{"compound": "Hf in Au", "method": "r2SCAN", "rate of change of γ_SF with solute content [mJ/m² per at.%]": 0.879, "stacking fault energy of the pure metal [mJ/m²]": 32.428, "misfit volume ΔV [Å³]": 2.738}
{"compound": "Pt dissolved in Ru", "method": "r2SCAN", "rate of change of γ_SF with solute content [mJ/m² per at.%]": -18.966, "stacking fault energy of the pure metal [mJ/m²]": 702.062, "misfit volume ΔV [Å³]": 1.634}
{"compound": "Sc dissolved in Ti", "method": "r2SCAN", "rate of change of γ_SF with solute content [mJ/m² per at.%]": 6.640, "stacking fault energy of the pure metal [mJ/m²]": 349.498, "misfit volume ΔV [Å³]": 5.580}
{"compound": "Ga dissolved in Au", "method": "r2SCAN", "rate of change of γ_SF with solute content [mJ/m² per at.%]": -2.522, "stacking fault energy of the pure metal [mJ/m²]": 32.428, "misfit volume ΔV [Å³]": -1.578}
{"compound": "Ge dissolved in Ru", "method": "r2SCAN", "rate of change of γ_SF with solute content [mJ/m² per at.%]": -37.268, "stacking fault energy of the pure metal [mJ/m²]": 702.062, "misfit volume ΔV [Å³]": 0.906}
{"compound": "Mo dissolved in Ru", "method": "r2SCAN", "rate of change of γ_SF with solute content [mJ/m² per at.%]": -4.945, "stacking fault energy of the pure metal [mJ/m²]": 702.062, "misfit volume ΔV [Å³]": 1.902}
{"compound": "Zn dissolved in Ti", "method": "r2SCAN", "rate of change of γ_SF with solute content [mJ/m² per at.%]": -11.350, "stacking fault energy of the pure metal [mJ/m²]": 349.498, "misfit volume ΔV [Å³]": -4.047}
{"compound": "Ir dissolved in Cu", "method": "r2SCAN", "rate of change of γ_SF with solute content [mJ/m² per at.%]": 2.669, "stacking fault energy of the pure metal [mJ/m²]": 51.074, "misfit volume ΔV [Å³]": 3.794}
{"compound": "Ga in Cu", "method": "r2SCAN", "rate of change of γ_SF with solute content [mJ/m² per at.%]": -4.338, "stacking fault energy of the pure metal [mJ/m²]": 51.074, "misfit volume ΔV [Å³]": 2.931}
{"compound": "Mg dissolved in Ti", "method": "r2SCAN", "rate of change of γ_SF with solute content [mJ/m² per at.%]": -5.953, "stacking fault energy of the pure metal [mJ/m²]": 349.498, "misfit volume ΔV [Å³]": 2.692}
{"compound": "Br dissolved in Ru", "method": "r2SCAN", "rate of change of γ_SF with solute content [mJ/m² per at.%]": -49.081, "stacking fault energy of the pure metal [mJ/m²]": 702.062, "misfit volume ΔV [Å³]": 5.021}
{"compound": "Re in Cu", "method": "r2SCAN", "rate of change of γ_SF with solute content [mJ/m² per at.%]": -1.217, "stacking fault energy of the pure metal [mJ/m²]": 51.074, "misfit volume ΔV [Å³]": 4.499}
{"compound": "Ge dissolved in Ti", "method": "r2SCAN", "rate of change of γ_SF with solute content [mJ/m² per at.%]": -28.852, "stacking fault energy of the pure metal [mJ/m²]": 349.498, "misfit volume ΔV [Å³]": -4.934}